Computed values

| crystal | system | method | remark | result |
|---|---|---|---|---|
| interstitial H near SiO2-covered polar faces of GaN | GaN side of interface 2, 4.8 Å in, N face (000-1) against SiO2, bonds to 1 N when q = +1, to 3 Ga when q = -1 | DFT (r2SCAN) | one site in one model; a metastable level in HSE06; the same calculation in HSE06 missed its lab check | transition level above valence band of GaN (0/-1) 1.32 eV |
| Si on Hf's site near the interface of amorphous HfO2 on amorphous InGaZnO4 | 2.5 Å into the amorphous HfO2 from interface 2, at a site bonded to 6 O | hybrid DFT (HSE06) | one site in one model | net spin moment (charge state +1) 1 μB; length of the Si atom's shortest bond, to O (charge state +1) 1.615 Å; intrinsic atomic orbital (IAO) charge of the Si atom (charge state +1) 1.70 e; largest Hirshfeld spin of one atom, on O (charge state +1) 0.53 μB |
| a-In–Ga–Zn–O with cation ratio In:Ga:Zn = 2:2:1 | Ga atom (bonded to 5 O at 1.90 to 2.02 Å), sample 3, generated by quenching, no defect introduced | HSE06 on r2SCAN geometries | such values missed their lab check; a learned potential made the glass | quadrupole coupling C_Q of ⁷¹Ga 10.2 MHz |
| low-density amorphous InGaZnO4 (5.24 g/cm³) | O atom (bonded to 1 In, 1 Ga and 1 Zn; 3.20 Å from the defect) at interstitial H (charge -1; as H on metal; nearest metals Ga at 1.6 Å, In at 2.7 Å, Ga at 2.7 Å, Ga at 2.9 Å and Zn at 2.9 Å) | HSE06 on r2SCAN geometries | such values missed their lab check; a learned potential made the glass; usually not the lowest form at this charge | quadrupole coupling C_Q of ¹⁷O 5.78 MHz |